r2SCAN+rVV10 run on bare (010) surface of NiSi (space group Pnma, b < a and b < c), surface Ni atom (bonded to 5 Si, and to Sn of the adsorbate; level with the adsorbate-free surface's top heavy atom) beside intact adsorbed Sn(NMe2)4, 0.44 nm⁻² coverage (remark: the thin slab distorts; the surface is metastable, as it has a lower form; at best metastable, as a reacted form is lower) finished: shortest Ni-Si bond distance = 2.28 angstrom, longest Ni–Si bond length = 2.52 angstrom, surface–adsorbate Ni–Sn bond length = 2.90 angstrom